DFT results

We ran r²SCAN on a (11-20) slab of gallium aluminum phosphide GaAlP2 (P3m1, No. 156) (slab thickness = 7.7 Å) and found that its ionization potential is 5.93 eV.
Experimentally, MoTe2 (P63/mmc) has an ionisation energy of 4.9 eV ((0001) face, photoemission). When a freestanding sheet of 3R-MoTe2 (layer number N = 1) is calculated with LDA, the ionization potential is 5.10 eV.
We ran r²SCAN on a (11-20) slab of indium aluminum oxide InAlO3 (R3m, No. 160) (slab thickness = 8.1 Å) and found that its ionization potential is 6.69 eV.
When a freestanding sheet of InGaSSe (R3m, No. 160) (2-layer stack) is calculated with PBE0 (remark: doubtful), the ionization potential is 6.10 eV.
We ran optB86b-vdW on a (111)-oriented film of silver oxide Ag2O (approximately 8 Å thick, with S on the outermost O sites) and found that its ionization potential is 5.48 eV.
When SiO2 (amorphous) is measured, the ionisation energy is 9.4 eV. We ran PBE+D4 on alpha-quartz SiO2(0001) (slab thickness = 7.3 Å) and found that its ionization potential is 8.48 eV.
When a freestanding sheet of BN (P-6m2, No. 187) (4-layer stack) is calculated with vdW-DF-cx (remark: doubtful), the ionization potential is 5.98 eV.
We ran HSE on Mg4TeSe3(11-20) (R3m, No. 160) (slab thickness = 4.3 Å) and found that its ionization potential is 6.74 eV.